At the r2SCAN meta-GGA level, crystalline Hf3ScN4 on a HfO2 substrate (remark: a learned potential made the glass; this method failed its lab check) shows an effective work function of 3.294 eV. According to r²SCAN with HSE06 band edges, largely disordered Ca3Pb on a ZrO2 substrate, with 2 O/nm² at the interface (remark: a learned potential made the glass; doubtful) has a Schottky barrier height for holes of 4.446 eV. At the r²SCAN+rVV10 with HSE06 band edges level, an orthorhombic Ag2BaSnSe4(001)/trirutile MgSb2O6(001) stack shows a ΔEv (Ag2BaSnSe4 relative to MgSb2O6) of 3.10 eV and a ΔEc (Ag2BaSnSe4 relative to MgSb2O6) of 0.71 eV. At the r²SCAN+rVV10 level, ZrSi2-type HfGe2(010) covered by α-Ti3SiC2(0001) shows a work of separation of 4.55 J m⁻², a shortest interatomic distance across the interface of 2.62 angstrom and a contact potential difference Φ(Ti3SiC2) − Φ(HfGe2) of -0.54 eV. At the r²SCAN+rVV10 with HSE06 band edges level, fcc Cu(110) on top of orthorhombic Ag2GeS3(100) (remark: this method failed a lab check: a barrier's change between two metals on one substrate) shows a Schottky barrier height for electrons of 0.56 eV and a Schottky barrier height for holes of 1.06 eV. At the HSE06 with spin–orbit coupling level, the interface of Ge with AlxGa1−xAs (x = 0.6875) grown on Ge(110) (remark: this method failed a lab check: barrier for electrons) shows a ΔEc (Al0.6875Ga0.3125As relative to Ge) of 0.189 eV. At the r²SCAN+rVV10 level, tetragonal HfH2(101) covered by orthorhombic V6Si5(110) shows a work of separation of 2.90 J m⁻², a shortest interatomic distance across the interface of 1.85 angstrom and a contact potential difference Φ(V6Si5) − Φ(HfH2) of 1.12 eV. At the r²SCAN+rVV10 level, P3121 GaAsO4(0001) on P63/mmc MoS2(0001) shows a work of separation of 0.30 J m⁻² and a shortest interatomic distance across the interface of 2.85 angstrom. At the r2SCAN meta-GGA level, Ti3Ir on a HfO2 substrate (remark: a learned potential made the glass) shows an electrode work function (WF) after interface cleavage of 3.526 eV and an unrelaxed work of separation of 3.642 J m⁻². According to r²SCAN+rVV10 with HSE06 band edges, α-Al(111) on top of orthorhombic PdF4(100) (remark: this method failed a lab check: a barrier's change between two metals on one substrate) has a Schottky barrier height for electrons of 1.25 eV and a Schottky barrier height for holes of 1.71 eV. According to dielectric-dependent PBE0, the Hf2Y2O7/AlGaAs2 interface (remark: a learned potential made the glass; this method failed its lab check) has a computed band-gap energy of the gate insulator of 6.184 eV. At the r²SCAN+rVV10 level, monoclinic Y2Si2O7(110) covered by CsCl-type SmRh(100) shows a shortest interatomic distance across the interface of 2.09 angstrom and an interface dipole potential step ΔV of 0.81 eV.